NiCo$_{2}$PdGe$_{2}$ (P3m1), Pt$_\text{Ni}$ defect, 1 of 6 replaced
functional: HSE06
remark: doubtful: it includes the strain energy of another functional's geometry
energy of substitution: -0.34 eV

MgZr2In (P4/mmm), Zn substituting for In, 1 in 8
functional: LDA
remark: doubtful: it includes the strain energy of another functional's geometry
energy of substitution: 0.65 eV